Simulation summary

compound & symmetry & expt. & theory & result \\
\hline
Bi2AlCrO6 & P21/c & - & r2SCAN+U & calculated density 8.74 g/cm3; energy above the convex hull of competing phases 49 meV/atom \\
tetragonal Cs3Tl2In & I4/mmm & - & DFT (PBE) & calculated density 4.21 g/cm3; energy above the convex hull of competing phases 58 meV/atom; cohesive energy E_c 1.49 eV atom⁻¹; density of states at the Fermi energy 0.05 per eV per atom \\
monoclinic CrNiRh & P21/m & - & DFT (r2SCAN) & calculated density 9.33 g/cm3; energy above the convex hull of competing phases 118 meV/atom; cohesive energy E_c 4.51 eV atom⁻¹; density of states at the Fermi energy 1.10 per eV per atom \\
tetragonal RbCaF3 & - & RbCaF3 (cubic perovskite, Pm-3m): density 3.429 g/cm³ (298 K, X-ray density) & r2SCAN+rVV10 & calculated density 3.53 g/cm3; energy above the convex hull of competing phases -10 meV/atom; cohesive energy E_c 4.89 eV atom⁻¹ \\
tetragonal KVO2 & I-42d & - & r2SCAN+rVV10 & calculated density 3.34 g/cm3; energy above the convex hull of competing phases 100 meV/atom; cohesive energy E_c 5.15 eV atom⁻¹; density of states at the Fermi energy 0.02 per eV per atom \\
quartz-type BPO4 & - & density 3.069 g/cm³ (quartz type, X-ray density) & DFT (PBE) & calculated density 2.93 g/cm3; energy above the convex hull of competing phases 41 meV/atom; cohesive energy E_c 5.94 eV atom⁻¹ \\
PbSb2O6-type CaSb2O6 & - & - & DFT (PBE) & calculated density 5.03 g/cm3; energy above the convex hull of competing phases -102 meV/atom; cohesive energy E_c 4.74 eV atom⁻¹ \\
rhombohedral Na2SiTeO6 & R3 & - & DFT (r2SCAN) & calculated density 4.35 g/cm3; cohesive energy E_c 4.59 eV atom⁻¹ \\
rhombohedral CdMnIn4S8 & R3m & - & r2SCAN+rVV10 & calculated density 4.66 g/cm3; energy above the convex hull of competing phases 21 meV/atom; cohesive energy E_c 3.69 eV atom⁻¹ \\
orthorhombic VI2 & Pbcn & VI2 (P-3m1): density 5 g/cm³ (273 K) & r2SCAN+U+rVV10 & calculated density 5.37 g/cm3; energy above the convex hull of competing phases 88 meV/atom \\
hexagonal NaOH·3H2O & P63 & - & r2SCAN+rVV10 & calculated density 1.60 g/cm3; cohesive energy E_c 3.57 eV atom⁻¹ \\
monoclinic BeZnB4C4 & Pm & - & DFT (r2SCAN) & calculated density 3.13 g/cm3; energy above the convex hull of competing phases 84 meV/atom; cohesive energy E_c 6.07 eV atom⁻¹ \\